monoclinic CdSnW₂O₈ (P2) / SevenNet-0 (machine-learned potential) / mean atomic volume: 14.0 Å3/atom
rhombohedral ordered Sn₀.₁₂₅Ge₀.₁₂₅Si₀.₇₅ (R3m) / r²SCAN / lowest optical phonon frequency at Γ (imaginary shown as negative): 98.48 cm⁻¹
orthorhombic LuYGa₂O₆ (Imm2) / r²SCAN / lowest optical phonon frequency at Γ (imaginary shown as negative): -70.56 cm⁻¹ / relative permittivity εr (electronic contribution, averaged over directions): 4.220 / polarization-averaged long-wavelength refractive index: 2.054
monoclinic SiGe₂P₄ (P2₁/m) / MACE-MPA-0 (machine-learned potential) / lowest optical phonon frequency at Γ (imaginary shown as negative): -110.9 cm⁻¹
monoclinic ordered Ge₀.₂₅Sn₀.₇₅S₁.₂₅Se₀.₇₅ (Pm) / optB88-vdW / heat of formation: -0.35 eV/atom
rhombohedral CaFe₂B₂O₇ (R-3c) / PBE+U / mean atomic volume: 14.6 Å3/atom
trigonal Hf₃S₅Se (P3m1) / LDA (remark: doubtful: it includes the strain energy of another functional's geometry) / heat of formation: -1.64 eV/atom
tetragonal ordered Hf₀.₅Zr₀.₅O₂ (P-4m2), ε_biax = +1% in the (001) plane / PBE / unit cell dimension a: 3.641 angstrom / length of lattice vector c: 5.234 angstrom / ρ: 7.984 g/cc / mean NN distance: 2.081 angstrom / min. Hf–1NN distance: 2.076 angstrom / maximum first-shell Hf–neighbour separation r_max: 2.076 angstrom
tetragonal Zr₂PtNiGe₂ (P-4m2), at the lattice parameters of Ti₂PtNiGe₂ / PBE / harmonic mean of the directional hole effective masses: 0.486 m_e
Pb2RuSnO6 (C2/m) / MACE-MPA-0 (machine-learned potential) / lowest optical phonon frequency at Γ (imaginary shown as negative): 50.38 cm⁻¹
orthorhombic CdBe₄STe₄ (Imm2) / MACE-MPA-0+D3(BJ) (machine-learned potential) / heat of formation: -0.41 eV/atom
monoclinic Sc₃InAl₂N₆ (C2), uniaxial strain ε = -3% along [001] / PBEsol / mean atomic volume: 10.3 Å3/atom
cubic RbO (F-43m) / PBEsol / density of states N(E) averaged over approximately EF ± 0.2 eV: 4.472 states/eV per atom / avg. Fermi velocity vF: 0.713 10⁵ m/s / E − E(P-62m): 763.7 meV/atom
cubic VGa₃ (Pm-3n), at a pressure of 15 GPa / PBEsol (remark: not the ground state) / calculated band gap: 0.00 eV
orthorhombic Na₃NiSb₂ (Ibam) / PBE / mean atomic volume: 27.7 Å3/atom
cubic AgPO₃ (silver metaphosphate) (Fd-3m) / PBE / G_Hill: 82.85 GPa / polycrystalline Young's modulus (Hill): 218.1 GPa / C11: 286.9 GPa / C12: 153.4 GPa / C44: 95.75 GPa
BiSb3Te6 (Cm), -2.4% biaxial strain in the (100) plane / PBE+D3(BJ) / strain energy: 8.199 meV/atom / average of the two in-plane principal stresses (tension taken as positive): -1.703 GPa
orthorhombic ordered Ta₀.₅Nb₀.₅O₂ (Cmmm), at a pressure of 9 GPa / SevenNet-l3i5 (machine-learned potential) / mean atomic volume: 11.7 Å3/atom
HfZrCl8 (P2), +0.5% biaxial strain in the (001) plane / optB88-vdW / calculated lowest direct bandgap: 3.418 eV
Ba4Ti3O10 (Cmce), at 3 GPa / PET-OMat-S (machine-learned potential) / mean atomic volume: 14.0 Å3/atom
monoclinic HfWO₅ (Pm), ε_biax = -2% in the (001) plane / PBEsol / mean atomic volume: 13.2 Å3/atom
cubic ReO3 (Pm-3m), +2% uniaxial strain along [001] / r²SCAN / avg. Fermi velocity vF: 8.595 10⁵ m/s / strain energy: 9.516 meV/atom / uniaxial stress (+ tensile, − compressive): 11.57 GPa
hexagonal TiTaSi₂ (P-6m2), ε_biax = -3.6% in the (010) plane / PBEsol / density of states N(E) averaged over approximately EF ± 0.2 eV: 0.576 states/eV per atom / avg. Fermi velocity vF: 5.079 10⁵ m/s
trigonal GaAl₅P₃As₃ (P3m1) / PBEsol / heat of formation: -0.47 eV/atom